compound; space group; case; theory; remark; result
Sc6Hf4C8Bi; R-3m, #166; -; r2SCAN; -; "density 7.54 g/cm³; energy above competing phases 38 meV/atom; cohesive energy 6.76 eV/atom; states at Fermi level 0.24 per eV per atom"
BiB2AsO6; P213, #198; -; r2SCAN; -; net moment 0.00 μB/atom
(20-1) WTiAu2O6 surface; C2, #5; on: cation; r2SCAN+U; -; adsorption energy of NH3 on a metal or metalloid ion -1.46 eV
K2PbCdSe4; I-42m; -; HSE06; -; calculated band gap 1.69 eV
Au2BaO4; I41/a, #88; -; r2SCAN; no self-trapped carrier was found; hole self-trapping energy 0.00 eV
Sn16In16O55Se; P-43m, #215; -; r2SCAN; -; "density 7.14 g/cm³; energy above competing phases 110 meV/atom; cohesive energy 4.56 eV/atom"
WMg3N4; I-43m, #217; -; HSE06; -; volume 10.1 Å³/atom
Ru3Y2Si3; Pmmn, #59; -; r2SCAN; -; "density 6.61 g/cm³; energy above competing phases 152 meV/atom; cohesive energy 5.93 eV/atom; states at Fermi level 0.55 per eV per atom"